First-principles data

At the PBEsol level, trigonal In2PSb (space group #156) shows a lowest optical phonon at the zone centre (negative if imaginary) of 32.53 cm⁻¹. At the PET-OMat-S (machine-learned potential) level, Pb4CdSe5 (space group I4/mmm) shows a lowest optical phonon at the zone centre (negative if imaginary) of -52.22 cm⁻¹. According to r2SCAN+rVV10, rhombohedral In2S3 (indium sulfide) (space group #166) (biaxially strained by -0.75% in the (0001) plane) has a lowest optical phonon at the zone centre (negative if imaginary) of -75.89 cm⁻¹. At the PBE+D3 level, cubic K3Sb (space group Fm-3m) (at 3 GPa) shows a lowest optical phonon at the zone centre (negative if imaginary) of 85.74 cm⁻¹.